Simulation summary

Within rVV10, HfMo3S6Te2 in P3m1 is found to have an elastic stiffness coefficient c33 of 56.85 GPa, an elastic stiffness coefficient c44 of 9.86 GPa and a polycrystalline Poisson's ratio ν (Hill average) of 0.280.
Au2Sc3Sn3 in P-62m was studied in GGA-PBEsol, where its elastic stiffness coefficient c33 equals 115.1 GPa, its elastic stiffness coefficient c44 equals 60.31 GPa, its polycrystalline Poisson's ratio ν (Hill average) equals 0.279, its v_L (polycrystal) equals 4.187 km s⁻¹, its transverse sound velocity v_t of the polycrystalline aggregate equals 2.317 km s⁻¹ and its θ_D^el equals 279.8 K.
CoP2RhSr in I-4m2 was studied in HSE, where its elastic stiffness coefficient c33 equals 118.6 GPa, its elastic stiffness coefficient c44 equals 41.71 GPa, its polycrystalline Poisson's ratio ν (Hill average) equals 0.256, its v_L (polycrystal) equals 5.470 km s⁻¹, its transverse sound velocity v_t of the polycrystalline aggregate equals 3.132 km s⁻¹ and its θ_D^el equals 402.2 K.
CsRbOsO4 in I-4 was studied in GGA-PBEsol, where its elastic stiffness coefficient c33 equals 18.76 GPa, its elastic stiffness coefficient c44 equals 2.10 GPa, its polycrystalline Poisson's ratio ν (Hill average) equals 0.399, its v_L (polycrystal) equals 2.156 km s⁻¹, its transverse sound velocity v_t of the polycrystalline aggregate equals 0.885 km s⁻¹ and its θ_D^el equals 100.2 K.
B2Rh3Sc in P6/mmm was studied in HSE, where its elastic stiffness coefficient c33 equals 362.3 GPa, its elastic stiffness coefficient c44 equals 127.9 GPa, its polycrystalline Poisson's ratio ν (Hill average) equals 0.289, its v_L (polycrystal) equals 6.908 km s⁻¹, its transverse sound velocity v_t of the polycrystalline aggregate equals 3.760 km s⁻¹ and its θ_D^el equals 539.6 K.
BeSe in P42/mnm was studied in r²SCAN, where its elastic stiffness coefficient c33 equals 162.6 GPa, its elastic stiffness coefficient c44 equals 45.78 GPa, its polycrystalline Poisson's ratio ν (Hill average) equals 0.278, its v_L (polycrystal) equals 5.561 km s⁻¹, its transverse sound velocity v_t of the polycrystalline aggregate equals 3.083 km s⁻¹ and its θ_D^el equals 389.7 K.
MgSb2O6 in P-31m was studied in GGA-PBEsol, where its elastic stiffness coefficient c33 equals 138.2 GPa, its elastic stiffness coefficient c44 equals 51.07 GPa, its polycrystalline Poisson's ratio ν (Hill average) equals 0.276, its v_L (polycrystal) equals 5.985 km s⁻¹, its transverse sound velocity v_t of the polycrystalline aggregate equals 3.331 km s⁻¹ and its θ_D^el equals 485.6 K.
C4MoTaV2 in R3m was studied in GGA-PBEsol, where its elastic stiffness coefficient c33 equals 564.9 GPa, its elastic stiffness coefficient c44 equals 235.5 GPa, its polycrystalline Poisson's ratio ν (Hill average) equals 0.239, its v_L (polycrystal) equals 8.153 km s⁻¹, its transverse sound velocity v_t of the polycrystalline aggregate equals 4.777 km s⁻¹ and its θ_D^el equals 739.8 K.
C4MoTi2W in R3m was studied in GGA-PBEsol, where its elastic stiffness coefficient c33 equals 541.2 GPa, its elastic stiffness coefficient c44 equals 204.3 GPa, its polycrystalline Poisson's ratio ν (Hill average) equals 0.246, its v_L (polycrystal) equals 8.129 km s⁻¹, its transverse sound velocity v_t of the polycrystalline aggregate equals 4.718 km s⁻¹ and its θ_D^el equals 722.9 K.
Sc4SiZn3 in R-3m was studied in GGA-PBEsol, where its elastic stiffness coefficient c33 equals 192.6 GPa, its elastic stiffness coefficient c44 equals 41.45 GPa, its polycrystalline Poisson's ratio ν (Hill average) equals 0.267, its v_L (polycrystal) equals 5.672 km s⁻¹, its transverse sound velocity v_t of the polycrystalline aggregate equals 3.199 km s⁻¹ and its θ_D^el equals 407.0 K.
CsNa2RbSe2 in P4mm was studied in LDA, where its elastic stiffness coefficient c33 equals 36.26 GPa, its elastic stiffness coefficient c44 equals 7.92 GPa, its polycrystalline Poisson's ratio ν (Hill average) equals 0.313, its v_L (polycrystal) equals 3.198 km s⁻¹, its transverse sound velocity v_t of the polycrystalline aggregate equals 1.667 km s⁻¹ and its θ_D^el equals 179.2 K.
Within GGA-PBEsol, GaIn3O8Zn2 in R-3m is found to have an elastic stiffness coefficient c33 of 261.0 GPa, an elastic stiffness coefficient c44 of 59.53 GPa, a polycrystalline Poisson's ratio ν (Hill average) of 0.319, a v_L (polycrystal) of 6.041 km s⁻¹, a transverse sound velocity v_t of the polycrystalline aggregate of 3.117 km s⁻¹ and a θ_D^el of 452.5 K.
Within GGA-PBEsol, TaZn3 in P4/mmm is found to have an elastic stiffness coefficient c33 of 151.1 GPa, an elastic stiffness coefficient c44 of 101.8 GPa, a direction-averaged Drude plasma frequency of 5.021 eV, a ħω_p,ab of 5.662 eV, a Drude plasma energy ħω_p along the c axis of 3.393 eV and a direction-averaged resistivity scaling figure of merit (ρ_0λ) of 15.98 10⁻¹⁶ Ω m².
Within GGA-PBEsol, YIr2Al3 in P6/mmm is found to have an elastic stiffness coefficient c33 of 352.4 GPa, an elastic stiffness coefficient c44 of 75.24 GPa, a direction-averaged Drude plasma frequency of 5.062 eV, a Drude plasma energy ħω_p along the c axis of 6.966 eV, a direction-averaged resistivity scaling figure of merit (ρ_0λ) of 11.46 10⁻¹⁶ Ω m² and a ρλ perpendicular to the c-axis of 15.90 10⁻¹⁶ Ω m².
Within BLYP, Al2GaNiSr2 in P-6m2 is found to have an elastic stiffness coefficient c33 of 53.38 GPa, an elastic stiffness coefficient c44 of 21.46 GPa, a polycrystalline Poisson's ratio ν (Hill average) of 0.281, a v_L (polycrystal) of 4.413 km s⁻¹, a transverse sound velocity v_t of the polycrystalline aggregate of 2.435 km s⁻¹ and a θ_D^el of 271.2 K.
AlGaS4Sr in P4/nbm was studied in CAM-B3LYP, where its elastic stiffness coefficient c33 equals 120.2 GPa, its elastic stiffness coefficient c44 equals 20.90 GPa, its polycrystalline Poisson's ratio ν (Hill average) equals 0.242, its v_L (polycrystal) equals 4.699 km s⁻¹, its transverse sound velocity v_t of the polycrystalline aggregate equals 2.740 km s⁻¹ and its θ_D^el equals 311.9 K.
CN4Ta2V3 in P3m1 was studied in GGA-PBEsol, where its elastic stiffness coefficient c33 equals 860.1 GPa, its elastic stiffness coefficient c44 equals 214.5 GPa, its polycrystalline Poisson's ratio ν (Hill average) equals 0.222, its v_L (polycrystal) equals 7.968 km s⁻¹, its transverse sound velocity v_t of the polycrystalline aggregate equals 4.763 km s⁻¹ and its θ_D^el equals 742.0 K.
LiNOTi in P-6m2 was studied in GGA-PBEsol (remark: doubtful: two programs disagree under PBEsol), where its elastic stiffness coefficient c33 equals 499.1 GPa.
Y2LuAlO6 in R-3 was studied in GGA-PBEsol, where its elastic stiffness coefficient c33 equals 219.3 GPa, its elastic stiffness coefficient c44 equals 54.17 GPa, its polycrystalline Poisson's ratio ν (Hill average) equals 0.279, its v_L (polycrystal) equals 6.085 km s⁻¹, its transverse sound velocity v_t of the polycrystalline aggregate equals 3.369 km s⁻¹ and its θ_D^el equals 488.1 K.
Within GGA-PBEsol, Cs2GeCl5Br in I4mm is found to have an elastic stiffness coefficient c33 of 16.21 GPa, an elastic stiffness coefficient c44 of 7.32 GPa, a polycrystalline Poisson's ratio ν (Hill average) of 0.267, a v_L (polycrystal) of 2.311 km s⁻¹, a transverse sound velocity v_t of the polycrystalline aggregate of 1.303 km s⁻¹ and a θ_D^el of 138.3 K.
Within r²SCAN, tetragonal copper cadmium germanium selenide is found to have an elastic stiffness coefficient c33 of 80.42 GPa, an elastic stiffness coefficient c44 of 34.44 GPa, a polycrystalline Poisson's ratio ν (Hill average) of 0.328, a v_L (polycrystal) of 4.167 km s⁻¹, a transverse sound velocity v_t of the polycrystalline aggregate of 2.108 km s⁻¹ and a θ_D^el of 247.0 K.
Within GGA-PBEsol, CaCdK2Sb2 in P-4m2 is found to have an elastic stiffness coefficient c33 of 36.74 GPa, an elastic stiffness coefficient c44 of 9.77 GPa, a polycrystalline Poisson's ratio ν (Hill average) of 0.262, a v_L (polycrystal) of 3.246 km s⁻¹, a transverse sound velocity v_t of the polycrystalline aggregate of 1.843 km s⁻¹ and a θ_D^el of 189.0 K.
Within GGA-PBEsol, AsK3O9Ta2 in P-3m1 is found to have an elastic stiffness coefficient c33 of 352.4 GPa, an elastic stiffness coefficient c44 of 146.5 GPa, a polycrystalline Poisson's ratio ν (Hill average) of 0.220, a v_L (polycrystal) of 7.533 km s⁻¹, a transverse sound velocity v_t of the polycrystalline aggregate of 4.514 km s⁻¹ and a θ_D^el of 653.5 K.
Within Hartree-Fock, Al2MgSe4 in I-4 is found to have an elastic stiffness coefficient c33 of 61.53 GPa, an elastic stiffness coefficient c44 of 35.12 GPa, a polycrystalline Poisson's ratio ν (Hill average) of 0.244, a v_L (polycrystal) of 4.593 km s⁻¹, a transverse sound velocity v_t of the polycrystalline aggregate of 2.671 km s⁻¹ and a θ_D^el of 292.8 K.